DFT results

Q: What does LDA give for CaAgGa6 [P4/mmm] (at 5 GPa)?
A: The N(E) within ~0.2 eV of E_F is 0.269 states/eV per atom.

Q: What does optB88-vdW give for ditungsten trinitride [P63/mmc, hexagonal] (under 1.5 GPa)?
A: The N(E) within ~0.2 eV of E_F is 0.396 states/eV per atom.

Q: What does PBEsol give for CoMgK2H6 [P-3m1, trigonal] (under 5 GPa)?
A: The N(E) within ~0.2 eV of E_F is 0.277 states/eV per atom.

Q: What does rev-vdW-DF2 give for Bi2In [P6/mmm, hexagonal] (+0.8% axial strain in the [1-100] direction)?
A: The N(E) within ~0.2 eV of E_F is 0.518 states/eV per atom.

Q: What does r2SCAN+rVV10 give for PbPd5As [P4/mmm, tetragonal]?
A: The N(E) within ~0.2 eV of E_F is 0.443 states/eV per atom.

Q: What does r2SCAN+SOC give for TiSb3P [Pm, monoclinic] (+3% axial strain in the [010] direction)?
A: The N(E) within ~0.2 eV of E_F is 0.648 states/eV per atom.

Task: estimate the LDA result for Pt3Mo [Pm-3m, cubic] (+1.5% (001) biaxial strain, out-of-plane dimension fixed).
Answer: N(E) within ~0.2 eV of E_F 1.606 states/eV per atom and maximum spin magnetic moment on a single atom 0.000 μ_B

Task: estimate the HSE06 result for Cu5Mn [Cmmm, orthorhombic].
Answer: N(E) within ~0.2 eV of E_F 0.268 states/eV per atom, spin polarization ratio near the Fermi energy -6.38 % and maximum spin magnetic moment on a single atom 4.378 μ_B

Task: estimate the LDA result for tungsten [Fm-3m, cubic].
Answer: N(E) within ~0.2 eV of E_F 1.216 states/eV per atom and ⟨v_F⟩ 5.046 10⁵ m/s

Q: What does SCAN give for ordered AlTe0.5S0.5 [P4/mmm, tetragonal]?
A: The N(E) within ~0.2 eV of E_F is 0.327 states/eV per atom and the ⟨v_F⟩ is 8.691 10⁵ m/s.

Task: estimate the r2SCAN+D3(BJ) result for Ga2P2Se3Te3 [P2/m].
Answer: N(E) within ~0.2 eV of E_F 0.260 states/eV per atom

Q: What does TASK give for Ag3PdLa4 [Pmm2, orthorhombic] ((001)-plane biaxial strain: -1.5%)?
A: The N(E) within ~0.2 eV of E_F is 0.736 states/eV per atom.

Q: What does LDA give for AgPd3Sc2 [P4mm, tetragonal] ((001)-plane biaxial strain: +2%)?
A: The N(E) within ~0.2 eV of E_F is 0.594 states/eV per atom.

Task: estimate the LDA result for Ga2SbPAs2 [Imm2, orthorhombic] (in the Ga2AlPAs2 lattice).
Answer: N(E) within ~0.2 eV of E_F 0.402 states/eV per atom

Task: estimate the PBEsol result for TiTa2NiSi4 [Pmm2] (at 3 GPa).
Answer: N(E) within ~0.2 eV of E_F 0.659 states/eV per atom

Q: What does r2SCAN give for In3Mg [Pm-3m, cubic]?
A: The N(E) within ~0.2 eV of E_F is 0.356 states/eV per atom.